{"formula": "Ta2PdSb3", "sg": "P-4m2, #115", "xc": "DFT (r2SCAN)", "remark": "without LO-TO splitting", "highest optical phonon frequency at Γ [cm^-1]": 197}
{"formula": "AuNCO", "sg": "P21/m, #11", "xc": "rev-vdW-DF2", "remark": "without LO-TO splitting", "highest optical phonon frequency at Γ [cm^-1]": 2253}